Simulation summary

According to rigid-ion Morse (force field), tetragonal MgZnO2 in P4/nmm, No. 129 (at 3 GPa) has a cell volume per atom of 9 Å³/atom.
At the DFT-PBEsol level, orthorhombic Sc3AlN4 in Cmmm, No. 65 shows a B0 of 220 GPa.
According to DFT-HSE06, trigonal SrTbZn2Ga2 in P-3m1, No. 164 (remark: without LO-TO splitting) has an ω_max(Γ) of 201 1/cm.
According to DFT-HSE06, Cs2PdS2 in Immm has a calculated minimum vertical band gap of 2.632 eV.